crystal; space group; functional; remark; energy of formation [eV per atom]
Bi3Cu3Sn2; Pmm2; MS2; doubtful: it includes the strain energy of another functional's geometry; 0.17
Ba2InSbO6; P4/mmm; PBE; doubtful: it includes the strain energy of another functional's geometry; -2.08
NiFe; R-3m; PBEsol; -; 0.01
KGe3P3; Pmc21; SevenNet-l3i5 (machine-learned potential); -; -0.23
Rb2PbO2; P212121; PBEsol; -; -1.24
CoPdGeSi; Pmm2; MS2; doubtful: it includes the strain energy of another functional's geometry; -0.24
Ga3AlO6; Cm; PBE; doubtful: it includes the strain energy of another functional's geometry; -2.05
Pt2PdNiSi4; Pm; PBE; -; -0.60